Simulation summary

crystal & space group & system & method & remark & result \\
\hline
Ta2BP & P63/mmc & - & LDA & - & atomic volume 13.6 Å3/atom \\
VNi2Ag & P4/mmm & on the lattice of VPd2Ag & r2SCAN & - & average distance from each atom to its closest neighbor 2.605 angstrom; ⟨d$_{NN}$⟩ (Ni site, 12-fold coordination) 2.773 angstrom \\
NiC2N2SeS & Cm & +3% uniaxial strain along [010], other dimensions held & rVV10 & - & net magnetization 0.29 μB per atom \\
LaNiGa & P4/nmm & - & PBEsol & - & heat of formation -0.47 eV per atom \\
Sc2RuNi & P4/mmm & - & r2SCAN & - & θ$_D$ from the mean sound velocity 417.3 K \\
MgAgIn & F-43m & - & r2SCAN & - & heat of formation -0.12 eV per atom \\
TiSnTaSe$_6$ & P3m1 & +2% biaxial strain in the (10-10) plane & rVV10 & - & density of states within about 0.2 eV of the Fermi energy 0.393 states/eV per atom; E(ε) − E(0) 4.587 meV/atom; average in-plane stress (tensile positive) 1.448 GPa \\
TaTi$_3$C$_4$ & Pm$\bar{3}$m & - & PBEsol & - & density of states within about 0.2 eV of the Fermi energy 0.225 states/eV per atom; polycrystalline shear modulus in the Voigt-Reuss-Hill approximation 210.4 GPa; Hill-averaged Young's modulus 508.3 GPa; elastic modulus C$_{11}$ 616.8 GPa; elastic modulus C$_{12}$ 127.0 GPa; elastic modulus C$_{44}$ 190.0 GPa \\
Au$_2$Cu$_3$ & I4/mmm & - & r2SCAN & - & cell length a 3.078 angstrom; c-axis lattice parameter 14.68 angstrom; ρ$_{calc}$ 13.96 g/cm^3; average distance from each atom to its closest neighbor 2.595 angstrom; shortest Cu nearest-neighbour distance 2.499 angstrom; longest Cu–X distance (X = first-shell neighbor) 3.078 angstrom \\
Sn$_2$TiO$_4$ & P4$_2$/mbc & - & PBEsol & - & wavenumber of the lowest-lying optical phonon at the Brillouin zone centre (negative if imaginary) 24.68 1/cm \\
Hf$_2$Pd$_3$PtAu$_2$ & C222 & - & PBEsol & - & heat of formation -0.81 eV per atom \\
ordered Ba$_2$Zn$_{0.25}$Cd$_{0.75}$ & C2/m & - & HISS & - & atomic volume 47.5 Å3/atom \\
Ti$_3$Mn$_2$Fe & P4/mmm & +3% biaxial strain in the (001) plane, other dimensions held & r2SCAN & doubtful & wavenumber of the lowest-lying optical phonon at the Brillouin zone centre (negative if imaginary) 93.18 1/cm \\
Ba$_2$O & P4/nmm & - & PBEsol+D3(BJ) & - & computed electronic band gap 0.00 eV \\
HfSiS$_4$ & I4$_1$/amd & - & r2SCAN+D3(BJ) & - & atomic volume 20.6 Å3/atom \\
ordered Ti$_4$FeZn$_{0.5}$Cd$_{0.5}$ & I4/mmm & - & r2SCAN & without LO-TO splitting & highest optical phonon frequency at Γ 344 1/cm \\
SrGaH$_5$ & P2$_1$ & - & DD-RSH-CAM & - & computed electronic band gap 4.78 eV \\
CsMg$_4$P$_2$As & P4/mmm & - & PBEsol & - & heat of formation -0.65 eV per atom \\
Mg$_2$Sc$_3$TiC$_2$Sn$_2$ & Fmmm & - & SevenNet-0 (machine-learned potential) & - & heat of formation -0.61 eV per atom \\
Mo6PtCu & Pm-3 & - & r2SCAN & - & atomic volume 15.1 Å3/atom \\
ordered Cd$_{0.5}$Hg$_{0.5}$S$_{0.5}$Te$_{0.5}$ & Pmm2 & - & PET-MAD-S 1.6 (machine-learned potential) & - & atomic volume 30.2 Å3/atom \\
Ba$_3$HfZr$_2$O$_9$ & P$\bar{3}$m1 & - & PBEsol & - & compression modulus 165 GPa \\
ordered Zn$_{0.75}$Cd$_{0.25}$S$_{0.25}$Se$_{0.5}$Te$_{0.25}$ & P1 & +0.8% uniaxial strain along [001] & PBEsol & without LO-TO splitting & highest optical phonon frequency at Γ 289 1/cm \\
WMnCrAl & F-43m & - & SCAN & - & density of states within about 0.2 eV of the Fermi energy 0.676 states/eV per atom; ⟨v$_F$⟩ 2.280 10⁵ m/s; spin polarization ratio near the Fermi energy -97.94 %; maximum atom-resolved spin moment 1.510 Bohr magnetons \\